DFT results

Task: estimate the GGA-PBEsol result for a Cd dopant on an Ag site (site 2 of 2) in tetragonal AuAg₂GeSe₄ (#82) (1 in 8).
Answer: substitutional energy -0.99 eV

Task: estimate the r²SCAN result for tetragonal TaPd₂Zn (#123).
Answer: lattice parameter along the a axis 2.831 angstrom, length of lattice vector c 7.470 angstrom, mass density 12.73 g/cm^3, mean NN distance 2.695 angstrom and closest atom–atom distance 2.651 angstrom